With DFT-HSE06, we obtain for a (110) film of La4Sc (about 8 Å thick ({100} on the underlying cubic axes), with Gd for the outermost La) a magnetization M of 4.5 μB per atom.
With DFT-PBEsol, we obtain for the (112̄0) trigonal BiCl₆CoRb surface (P312) (6.7 Å thin film) a magnetization M of 0.3 μB per atom.
Calculations on a freestanding sheet of monoclinic Cl₂Co₂O₃Te (P2₁/m) (2-layer-thick film) with HISS yield a magnetization M of 0.8 μB per atom.
With DFT-r2SCAN, we obtain for a (010)-oriented slab of MoSiTa (thickness ≈ 12 Å, indexed as {100} in the underlying tetragonal cell, Ti substituted for the outermost Ta) a magnetization M of 0.2 μB per atom.
With DFT-HSE06, we obtain for orthorhombic MnPd₄Zn₃ (Pmmm) a magnetization M of 0.6 μB per atom.
With DFT-HSE06, we obtain for monoclinic CaCl₆Mn (C2) a magnetization M of 0.4 μB per atom.
With optB88-vdW, we obtain for the (100) tetragonal CrO₄Pd surface (I4₁md) (9.5 Å thin film) a magnetization M of 0.2 μB per atom.
With HISS, we obtain for monoclinic F₈NiPd₂ (C2/m) (remark: not the ground state; doubtful) a magnetization M of 0.0 μB per atom.
Calculations on the (010) orthorhombic B₄OsPu surface (Cmmm) (9.4 Å thin film) with DFT (LDA) (remark: not the ground state) yield a magnetization M of 0.7 μB per atom.
With LDA+U+SOC, we obtain for monoclinic MnO₄Ti (P2/c) (remark: not the ground state) a magnetization M of 0.5 μB per atom.
Calculations on a (101̄0)-oriented slab of CoSn (around 10 angstroms thick, outermost tin swapped out for lead) with DFT-PBEsol yield a magnetization M of 0.0 μB per atom.
With DD-r²SCANH, we obtain for tetragonal Cl₅Cs₂Ni (I4mm) a magnetization M of 0.1 μB per atom.
With BEEF-vdW, we obtain for the (110) D03 Fe₃Ge surface (8.0 Å thin film) a magnetization M of 1.6 μB per atom.
Calculations on rhombohedral Fe₃MnNi (R3m) with DFT-PBEsol (remark: doubtful) yield a magnetization M of 0.1 μB per atom.
Calculations on the (100) tetragonal B₂Mn₂Zr surface (I4/mmm) (10.1 Å thin film) with DFT-HSE06 yield a magnetization M of 1.1 μB per atom.
Calculations on trigonal Co₃Fe₂Pd₃ (P3m1) with DFT-HSE06 yield a magnetization M of 1.7 μB per atom.